compound & symmetry & case & lab value & functional & remark & theoretical smallest direct gap [eV] \\
\hline
SnPbSi6 & R3m, rhombohedral & - & - & LAK & doubtful: the gap is so narrow that the bands may be crossed or inverted & 0.127 \\
cubic antiperovskite Ba3NBi & - & - & - & HSEsol & - & 0.537 \\
galena (lead(II) sulfide) & - & shear strain of +3.6% between the [001] and [110] directions & unstrained PbS (rocksalt, Fm-3m): smallest direct gap 0.41 eV (300 K, direct) & GW (G0W0 from PBE) & - & 0.751 \\
cubic strontium fluoride & Fm-3m, cubic & biaxial ε_∥ = +1.6%, (110) plane & - & HSE06@PBE & - & 9.040 \\
zinc-blende Si0.5Ge0.5 & F-43m, cubic & - & - & HSE06 & - & 2.350 \\
YSc2GaN4 & Cm, monoclinic & - & - & PBE & - & 1.383 \\
Sc6GaN7 & C2/m & - & - & HSE06 & - & 1.869 \\
calcium sulphate (CaSO4) & F-43m, cubic & - & - & PBEsol0 & - & 7.511 \\
ordered Mg0.25Hg0.25Zn0.5S & P3m1, trigonal & (0001) plane strained biaxially by +2.4%, remaining dimensions unchanged & - & GLLB-SC & - & 1.920 \\
Ge3SSeTe & I4mm, tetragonal & - & - & LDA & - & 0.398 \\
CsPbBr2I & Amm2, orthorhombic & +1.5% [100] uniaxial strain & - & PBEsol & - & 1.440 \\
ZB indium(III) phosphide & - & - & band gap 1.41 eV & HSE06@PBE & - & 1.377 \\